Formula, Space group, System, Theory, Remark, Result
IrAl, Pm-3m, "randomly placed Si atoms on Al sites, 11.8 per 100 lattice sites, or 24% of the Al sites", PBEsol, "a cell changed shape, which a film might not allow", density of states at the Fermi level 0.23 states/(eV atom)
amorphous W72N18O10, -, melt-quenched, r2SCAN on PBEsol geometries, a learned potential made the glass, density of states at the Fermi level 0.50 states/(eV atom)
triniobium aluminide, "Pm-3n, #223", "isolated [110] wire in vacuum, 0.92 nm in diameter,, 28 atoms per unit cell, composition Al7Nb21", r²SCAN, "magnetic here, unlike the bulk, perhaps spuriously; functionals differ widely on its moments", density of states at the Fermi level 0.494 states/(eV atom)
tungsten, "Im-3m, #229", "random distribution of Rh on the W sublattice, 3.0 for every 100 atomic sites of the perfect crystal", PBEsol, -, density of states at the Fermi level 0.57 states/(eV atom)
dinickel silicide, "Pnma, #62", "randomly distributed Si vacancies, 12.0 per 100 lattice sites, i.e. 36% of the Si sublattice, ferromagnetic initialization", r2SCAN on PBEsol geometries, the lattice partly rebuilt itself on relaxing; not fully relaxed; this functional tends to overestimate metals' moments, density of states at the Fermi level 0.65 states/(eV atom)
ditantalum nitride, "P-3m1, #164", "freestanding 1.17-nm-thick (01-11)-oriented thin film, 15 atomic planes, both surfaces ending in Ta 0.18 Å above the adjacent N plane as cut", PBEsol on rescaled r2SCAN geometries, -, density of states at the Fermi level 0.579 states/(eV atom)
Pt2Al3, "P-3m1, #164", "isolated [2-1-10] wire in vacuum, 0.76 nm in diameter,, 12 atoms per unit cell, composition Al7Pt5", PBEsol on rescaled r2SCAN geometries, -, density of states at the Fermi level 0.440 states/(eV atom)
zirconium trialuminide, "I4/mmm, #139", "isolated [100] wire in vacuum, 0.47 nm in diameter,, D0_23, 4-atom axial repeat (Al3Zr)", PBEsol + non-self-consistent spin-orbit coupling on rescaled r2SCAN geometries, functionals differ widely on its moments, density of states at the Fermi level 1.13 states/(eV atom)
Al2Sc, "Fd-3m, #227", "freestanding 0.65-nm-thick (111)-oriented thin film, 5 atomic planes, both surfaces ending in Al 1.64 Å above the adjacent Sc plane as cut", r²SCAN, -, density of states at the Fermi level 0.521 states/(eV atom)
copper dialuminide, "I4/mcm, #140", "random distribution of S on the Al sublattice, c = 6.2/100 per lattice site, or 9% relative to Al sites only", LDA on PBEsol geometries, many defects may have changed form on relaxing, density of states at the Fermi level 0.30 states/(eV atom)
scandium trialuminide, "Pm-3m, #221", "random distribution of Ge on the Al sublattice, c = 12.0/100 per lattice site, or 16% relative to Al sites only", LDA on PBEsol geometries, -, density of states at the Fermi level 0.37 states/(eV atom)
hafnium nitride, "Fm-3m, #225", "isolated [100] wire in vacuum, 1.02 nm in diameter,, 32 atoms per unit cell, composition Hf16N16", r²SCAN, -, density of states at the Fermi level 0.503 states/(eV atom)
ruthenium aluminide, "Pm-3m, #221", "freestanding 1.12-nm-thick (111)-oriented thin film, ordered array of 6.5 oxygen adatoms per nm² on the upper face of 13 atomic layers ending in aluminum on both sides", RPBE on rescaled r2SCAN geometries, -, density of states at the Fermi level (per atom of the conductor) 0.942 states/(eV atom)
cobalt monosilicide, "P213, #198", "nitrogen atoms inserted at random interstitial positions, 3.1 for every 100 sites of the host lattice, starting from ferromagnetic order", LDA on PBEsol geometries, -, density of states at the Fermi level 0.23 states/(eV atom)
molybdenum disilicide, "I4/mmm, #139", "random distribution of Mo on the Si sublattice, 12.2 per 100 lattice sites, i.e. 18% of the Si sublattice, ferromagnetic initialization", PBEsol, "run without spin, though such a defect may be magnetic; a cell changed shape, which a film might not allow; relaxed without spin", density of states at the Fermi level 0.36 states/(eV atom)
PtAl2, Fm-3m, "free-standing 1.46 nm diameter [110] nanowire, 41 atoms per repeat, as Al27Pt14", RPBE on rescaled r2SCAN geometries, -, density of states at the Fermi level 0.299 states/(eV atom)
osmium monosilicide, "Pm-3m, #221", "freestanding 1.25-nm-thick (110)-oriented thin film, 6-atomic-layer-thick film", RPBE on rescaled r2SCAN geometries, -, density of states at the Fermi level 0.408 states/(eV atom)
tantalum, "Im-3m, #229", "random distribution of Mo on the Ta sublattice, 12.0 for every 100 atomic sites of the perfect crystal", r2SCAN on PBEsol geometries, -, density of states at the Fermi level 1.1 states/(eV atom)
titanium disilicide, "Cmcm, #63", "isolated [001] wire in vacuum, 1.23 nm in diameter,, 30 atoms per unit cell, composition Ti10Si20", RPBE on rescaled r2SCAN geometries, -, density of states at the Fermi level 0.478 states/(eV atom)
amorphous W36Si54C10, -, melt-quenched, r2SCAN on PBEsol geometries, a learned potential made the glass, density of states at the Fermi level 0.36 states/(eV atom)
ruthenium, "P63/mmc, #194", "random distribution of Ag on the Ru sublattice, 12.0 for every 100 atomic sites of the perfect crystal", r2SCAN on PBEsol geometries, -, density of states at the Fermi level 0.84 states/(eV atom)